Calculated properties

orthorhombic Ga₂Al₃PAs₄ (space group No. 44) by r²SCAN → volume 22.3 Å³ per atom
Mg2RhCuO6 (space group R3) by PET-OMat-S (machine-learned potential) → shear modulus (Hill average) 52.16 GPa, Young's modulus (Hill average) 139.9 GPa, elastic constant C11 237.3 GPa, elastic constant C12 126.5 GPa, elastic constant C13 101.0 GPa, elastic constant C33 197.7 GPa
monoclinic Pb₈S₅SeTe₂ (space group No. 10) by GGA-PBEsol → volume 27.8 Å³ per atom
SnGe4Te5 (space group Cm), -1% uniaxial strain along [100] by CHGNet 0.3.0 (machine-learned potential) (remark: doubtful) → energy relative to the unstrained cell 0.084 meV/atom, uniaxial stress, positive in tension -0.101 GPa